Simulation summary

Calculations on Ca3Mg3In2 [P-62m] with r2SCAN yield an average Bader volume per Ca atom of 16.8 Å3, an average Bader volume per Mg atom of 25.8 Å3 and an average Bader volume per In atom of 54.3 Å3.
With r2SCAN, we obtain for Sr2CaPdPt6B2 [R-3m] a V/N of 17 Å³ per atom.
Calculations on LiBaPuTe3 [Cmcm] with r2SCAN+rVV10 yield a V/N of 33 Å³ per atom.
Calculations on MgAg6Al2 [P42/mnm] with r2SCAN yield a reflectivity (450 nm) of 66 %, a reflectivity (550 nm) of 68 %, a reflectivity (633 nm) of 67 % and a reflectivity (650 nm) of 67 %.
Calculations on morinite (NaCa2Al2(PO4)2(OH)F4·2H2O) with r2SCAN yield a magnitude of CQ(Ca) of 1.61 MHz, a highest pure quadrupole resonance frequency of calcium of 0.313 MHz, a principal EFG component Vzz at the Al site of -1.31 ×10²¹ V/m², an Al quadrupolar asymmetry parameter ηQ of 0.56, a magnitude of CQ(Al) of 4.66 MHz and a highest pure quadrupole resonance frequency of aluminum of 1.32 MHz.
Calculations on LaSnOSe2 [P4/nmm] with r2SCAN+rVV10 yield an average Bader volume per La atom of 19.4 Å3, an average Bader volume per Sn atom of 21.3 Å3, an average Bader volume per O atom of 12.8 Å3 and an average Bader volume per Se atom of 32.3 Å3.
Calculations on the 189Os Mössbauer spectrum of K2OsO2Br4 [I4/mmm] with r2SCAN+rVV10 yield an Os IS (vs. 189Ir source) of -0.47 mm/s.
With r2SCAN shifted to the HSE06 gap, we obtain for LiLu(CN2)2 [Pbcn] a photon energy at which the direct absorption coefficient reaches 1 μm⁻¹ of 5.17 eV, a theoretical excess of the optical onset over the energy gap of 0.26 eV, a photon energy at which the direct absorption coefficient reaches 10 μm⁻¹ of 5.55 eV, a linear absorption coefficient (direct transitions, 589 nm) of 0.00 per μm and a theoretical maximum power conversion efficiency of a 0.5 μm thick solar cell from direct absorption of 0.0 %.
With r2SCAN, we obtain for ScZrGa [P63/mmc] a σ_abs/V for a small spherical nanoparticle in water at λ = 400–700 nm of 15 μm²/μm³ and a σ_abs/V for a small spherical nanoparticle in water at λ = 700–1350 nm of 5.3 μm²/μm³.
With r2SCAN+rVV10, we obtain for MnRhSb6 [C2/m] an elastic modulus c44 of 35.7 GPa, an elastic modulus c55 of 54.6 GPa, an elastic modulus c66 of 39.6 GPa, an elastic modulus c15 of -1.4 GPa, an elastic modulus c25 of 0.4 GPa and an elastic modulus c35 of 1.6 GPa.
Calculations on Sr2Cu4GaGe3 [P-4m2] with r2SCAN yield a number of electrons in occupied 4s states per Ge atom of 1.6, a normalized first moment of the occupied Ge 4s projected density of states about EF of -8.51 eV, a number of electrons in occupied 4p states per Ge atom of 3.5 and a normalized first moment of the occupied Ge 4p projected density of states about EF of -2.68 eV.
With HSE06, we obtain for Cs2RbHg2Br7 [I4/mmm] a theoretical band gap of 0.8 eV.
Calculations on Li2AgBr2Cl [Cmc21] with r2SCAN+SOC yield a SOC-corrected r2SCAN band gap of 3.66 eV.
With r2SCAN, we obtain for Zr2VCo2 [Immm] an interband ε2 at 3 eV of 19 and an interband ε2 at 5 eV of 8.5.
Calculations on NaLi2VF6 [R3] with r2SCAN+U shifted to the HSE06 gap yield a static index of refraction (electronic only) of 1.44, a high-frequency dielectric constant of 2.07, a 589 nm refractive index of 1.45, a static electronic birefringence of 0.007, a double refraction for 589 nm light of 0.008 and a constringence of 78.
With r2SCAN, we obtain for ZnH2C4O4 [C2/c] an average Bader volume per Zn atom of 11.0 Å3, an average Bader volume per H atom of 5.2 Å3, an average Bader volume per C atom of 8.2 Å3 and an average Bader volume per O atom of 16.4 Å3.
With r2SCAN, we obtain for Ti5Co6In [Cmmm] a Ti–Co nearest-neighbor distance of 2.50 Å and a Co–In nearest-neighbor distance of 2.67 Å.
Calculations on ErFe2B2 [I4/mmm] with r2SCAN yield a bulk modulus B0 of 171 GPa.
Calculations on SrLa2Sc2O7 [I4/mmm] with r2SCAN shifted to the HSE06 gap yield a static index of refraction (electronic only) of 2.01, a high-frequency dielectric constant of 4.02, a 589 nm refractive index of 2.04, a static electronic birefringence of 0.033, a double refraction for 589 nm light of 0.033 and a constringence of 39.
With r2SCAN, we obtain for RhCuAuIn [Pmmm] a density of states at the Fermi level with spin-orbit coupling of 0.22 per eV per atom.
With r2SCAN, we obtain for NbZn12 [I4/mmm] a bulk modulus B0 of 113 GPa.
With r2SCAN, we obtain for MnIr6Ga5 [Cmmm] a V/N of 14 Å³ per atom.
With r2SCAN, we obtain for Sc2Pt9Ag [P4/mmm] a Sc–Pt nearest-neighbor distance of 2.78 Å, a nearest-neighbour spacing d(Pt–Pt) of 2.80 Å and a Pt–Ag nearest-neighbor distance of 2.81 Å.
With r2SCAN+rVV10 shifted to the HSE06 gap, we obtain for C28H36S2 [P-1] a static index of refraction (electronic only) of 1.83, a high-frequency dielectric constant of 3.34, a 589 nm refractive index of 1.90, a static electronic birefringence of 0.411, a double refraction for 589 nm light of 0.522 and a constringence of 13.
With r2SCAN, we obtain for La4CoSb [P21/m] a theoretical energy gap including spin-orbit interaction of 0.00 eV.
Calculations on Sr2FeNpO6 [P21/c] with HSE06 yield a largest absolute integrated magnetization in any Fe atomic sphere of 3.39 μ_B and a largest absolute integrated magnetization in any Np atomic sphere of 1.17 μ_B.
Calculations on CaZr2IrO8 [Cmmm] with r2SCAN yield a Néel temperature of 175 K, a magnetic transition temperature from mean-field theory (MFT) of 290 K, a θCW of -298 K, a width of the magnon spectrum of 60 meV, a maximum magnon velocity v_max of 31 km/s and a magnon velocity (minimum) of 11 km/s.
With r2SCAN, we obtain for ScNi2Rh [P4/mmm] a d ln μ/d ln V of the magnetic moment μ of 1.94 and a bulk modulus (K) of 168 GPa.
Calculations on CuGaP2Cl4 [Ccce] with r2SCAN+rVV10 yield a density of states effective mass of holes of 16 m_0, an effective density of states for holes at T = 300 K of 1.6e+21 per cm³ and an energy spacing of the two uppermost valence bands of 0.00 eV.
With r2SCAN, we obtain for Sr5Ga6 [Cmmm] a hyperbolic bandwidth of 0.00 eV and a mean interband ε″ (800–2500 nm) of 19.
With r2SCAN, we obtain for NaLi2RhCl6 [R3] an energy spacing of the two uppermost valence bands of 0.01 eV.
Calculations on CaV2O2F8 [C2/m] with r2SCAN+rVV10 yield an effective mass of electrons along the crystallographic b axis of 10 m_0 and an electron mass parallel to the a-axis of 11 m_0.